Within r2SCAN+rVV10, MgCp2 adsorbed on hydroxylated rutile SnO2(110), with 4.7 terminal OH and 4.7 bridging OH per nm² (coverage 0.78 per nm², intact) (remark: partly dissociated, with a bond stretched by over 18%; the gap nearly closes, so it's sensitive to the cell and method) is found to have a nonlocal vdW term of the adsorption energy of -0.50 eV. Within r2SCAN+rVV10, SiH2(NHtBu)2 adsorbed on bare Pd(111) (coverage 0.61 per nm², reacted: split into SiC8H20N2 (on Pd) and 2 × H (on Pd), 2 Si-H bonds opened) is found to have a nonlocal vdW term of the adsorption energy of -1.02 eV.